Computed values

* a-SiO₂ (4.1 OH/nm²), (2,4-dimethylpentadienyl)(ethylcyclopentadienyl)ruthenium adsorbed on a full inhibitor layer of butylphosphonic acid (bound by BuPO3H2 + OH* → PC4H10O3* + H2O; 3.4 per nm²), surface cell area 1.45 nm², p = 10 Pa: transition-state theory on optB88-vdW//r²SCAN+rVV10 (remark: not checked against measurements; one patch of a glass that a learned potential made; the slab has a lower form; with estimated vibrations) common logarithm of the fraction of sites occupied by the intact molecule at equilibrium at 250 °C, disregarding reactions -5.5